Computed values

* isolated slab with 8 metal-atom layers built from bulk P21/c Hf0.5Zr0.5O2 in the (111) orientation, Hf and Zr in alternate planes, with 4 × (O replaced by 2 F) on each face per 49 Å² cell: r2SCAN+rVV10 (remark: the same calculation in HSE06 missed its lab check; the k-mesh can miss a band edge) bulk-referenced ionization potential on the side with the higher vacuum level 9.88 eV, bulk-based ionization potential (IP) of the surface with lower E_vac 9.86 eV
* corundum-type gallium oxide, point defect Hf_{Ga}, charge +1, no free-carrier scattering, averaged over directions: PBEsol (partly with r2SCAN force constants) + T-matrix and Boltzmann transport (remark: the same calculation in r2SCAN missed its lab check on dopants that give free carriers; the defect's scattering is probably a little low) phonon thermal conductivity at 300 K and a defect density of 1 × 10¹⁷ cm⁻³ 15.2 W/(m·K), lattice component of the thermal conductivity at 300 K with 1 × 10¹⁸ defects per cm³ 15.2 W/(m·K), κL at 300 K with 1 × 10¹⁹ defects/cm³ 14.9 W/(m·K), lattice contribution to the thermal conductivity at 300 K with 1 × 10²⁰ defects per cm³ 12.9 W/(m·K), lattice part of the thermal conductivity at 300 K with 1 × 10²¹ defects per cm³ 8.01 W/(m·K)
* a-InGaZnO (In:Ga:Zn = 1:1:2), In atom (bonded to 5 O at 2.08 to 2.31 Å), defect-free, quenched sample 4: r2SCAN with semicore states (remark: such values missed their lab check, which had only other elements; a learned potential made the glass) indium-115 quadrupolar coupling C_Q 201 MHz
* W(110)/m-HfO2(010)/W(110) (+5.6 O/nm²), W atom (bonded to 1 O at 2.04 Å and 10 W at 2.71 to 3.18 Å; bonded to the added O; 4.4 Å into the electrode from the electrode's outer plane) at interstitial O (3.5 Å into the electrode from the electrode's outer plane) in a stack: PBEsol ΔSCF on r2SCAN geometries (remark: atoms' shifts narrowly missed their lab check; one small model of the interface) W 4f7/2 binding energy relative to the Fermi level, calibrated to one measured line 31.34 eV, W 4f core-level shift relative to the mean binding energy inside the defect-free electrode 0.20 eV, tungsten 4f chemical shift excluding final-state screening, referred to the average photoemission line inside the electrode when the defect is not present 0.29 eV, screening contribution to the W 4f binding-energy shift, referenced to the average inside the electrode of the defect-free stack -0.09 eV
* Mo3Si (trimolybdenum silicide) (space group Pm-3n), antisite mixing between the sublattices, long-range order parameter 0.50, where 1 is ordered and 0 random: PBEsol Fermi-level DOS per atom 0.63 states/(eV atom), excess energy per atom over the defect-free crystal 0.236 eV/atom
* Ni2Al3 (space group P-3m1), (01-11) surface plane, outer planes as cut: Al/Ni/Al/Ni at depths of 0.0/0.4/0.9/1.4 Å, axes: 4.0 × 4.0 × 4.9 Å: r2SCAN+rVV10//rev-vdW-DF2 (remark: not checked against measurements) E_surf 2.04 J/m2
* InGaZnO4 (IGZO) (space group P2/m), point defect Au_{Ga}, with its cations ordered, in its lowest form at each charge: HSE06 (remark: the supercell may bias an open shell's anisotropy; not checked against measurements) linear strain dependence of the formation energy under in-plane biaxial tension on (001), defect charge +1, Fermi level pinned at the valence band edge -56 meV/%, dE_f/dε (uniaxial stress ∥ [100], tensile ε > 0, q = +1, EF = E_VBM) 28 meV/%
* Si0.5Ge0.5(100)-(2×1), with one H on each dimer atom, surface Si atom (bonded to 2 Si and Ge, and to O of the adsorbate; 1.3 Å below the adsorbate-free surface's top heavy atom) beside adsorbed atomic O, coverage 0.82 per nm²: r2SCAN+rVV10 (remark: one random arrangement of the alloy; a bond of the surface opens) lower end of the Si–Si bond-length range 2.37 Å, maximum Si–Si bond length 2.38 Å, Si–Ge bond length 2.38 Å, r(Si_surf–O_ads) 1.65 Å